Computed values

DFT-PBE run on trigonal Co2NiSi6(11-20) slab (space group P-3m1, no. 164), d_slab = 7.6 Å finished: DOS within ~0.2 eV of EF = 0.555 states/eV per atom